Calculated properties

monoclinic (P21/c) ZrO2 with Al on 12.5% of the cation sites and compensating vacancies on 3.12% of the O sites, clamped to the polar phase's (001) plane at -2% biaxial strain, in its own lowest orientation, one quasi-random Zr28Al4O62 cell by r2SCAN+rVV10 => mean atomic charge of Al from Bader analysis 2.60 e, mean atomic charge of Zr from Bader analysis 2.67 e, mean atomic charge of O from Bader analysis -1.37 e
4H-SiC [P63mc], vanadium (V, which isn't a vacancy) on Si's site next to a vacancy of C, 4H polytype, charge -2, spin 1/2, on the hexagonal site of C and the quasi-cubic site of Si, about Cs symmetry, nucleus: Si with 4 C at 1.84 to 1.92 Å, 3.26 Å from the atom with the most spin, mean of 2 alike by r2SCAN on HSE06 geometries => integrated spin magnetization in the atom's Voronoi volume 0.009 electrons
amorphous multicomponent oxide with In, Ga and Zn cations in a mole ratio of 1:4:1, O atom (bonded to 1 In and 2 Ga at 1.86 to 2.12 Å), melt-quench model no. 8, without defects by r2SCAN (remark: such values missed their lab check; a learned potential made the glass) => nuclear quadrupole coupling constant C_Q of ¹⁷O 6.35 MHz, EFG asymmetry parameter η 0.78
Si₃N₄ on the polar planes of Al₀.₂₅Ga₀.₇₅N, Al atom (bonded to 1 H at 1.76 Å and 4 N at 1.93 to 1.98 Å; bonded to the added H; 5.8 Å into the Al0.25Ga0.75N from the interface at the metal face (0001) of Al0.25Ga0.75N) at interstitial H (charge -1; 5.1 Å into the Al0.25Ga0.75N from the interface at the metal face (0001) of Al0.25Ga0.75N) in a stack by PBEsol ΔSCF on HSE06 geometries (remark: atoms' shifts narrowly missed their lab check; one small model of the interface; the frozen core made Al's shifts 12% off in test molecules) => Al 2p core-level shift (CLS) from the mean binding energy inside the Al₀.₂₅Ga₀.₇₅N in the absence of the defect -0.65 eV, initial-state contribution to the Al 2p core-level shift relative to the mean line position inside defect-free Al₀.₂₅Ga₀.₇₅N -0.53 eV, screening contribution to the Al 2p core-level shift, referenced to the average inside the Al₀.₂₅Ga₀.₇₅N without the defect -0.12 eV
C [Fd-3m], N on C's site next to Si on C's site, charge -1, Cs symmetry, local vibrational mode: the highest of 2 by RPBE at r2SCAN's lattice => vibrational frequency in the harmonic approximation 1441 1/cm
thermal ALD of Ir on Ir(211) from Ir(MeCp)(chd), then O2, doses: 10 Pa for 2 s then 100 Pa for 10 s, with 5 s purges, chd: 1,3-cyclohexadiene by a mean-field microkinetic model on r2SCAN+rVV10//rev-vdW-DF2 (worse than guessing on published processes) (remark: this model missed its lab check; every site acts as a step edge in the model; the precursor already loosens a ligand as it lands; the model has no sink for the precursor's carbon, so any that stays limits growth; crowding rests on a rough rule; self-limited growth) => net areal density of Ir atoms added per cycle at 400 °C 26 atoms/nm²
a free-standing (201) film of 8 cation layers cut from antipolar orthorhombic (Pbca) Hf0.5Zr0.5O2, indexed on a 10.0 × 5.2 × 5.1 Å cell, Hf and Zr in alternate planes, with 6 H2O taken up on each face per 75 Å² cell by r2SCAN+rVV10 (remark: not checked against measurements; some molecules are loosely bound and turn easily; sensitive to the arrangement of H) => d_7,8 (cation layers numbered from the higher-E_vac surface) 1.685 Å
TiCpCl3 adsorbed on Si-terminated C54-TiSi2(111) precovered with 3.3 (Cp) per nm², 1.82 nm² cell by rev-vdW-DF2 => maximum Ti–C bond distance in the adsorbate 2.38 Å, d(C–C) in the adsorbate 1.42 Å, maximum Ti–Cl bond distance in the adsorbate 2.27 Å